- TiCrCl6, freestanding sheet: SevenNet-l3i5 (machine-learned potential) (remark: doubtful: the cell and its end members may not have kept one structure) energy of mixing from CrCl3 and TiCl3 as such sheets 2.637 meV/atom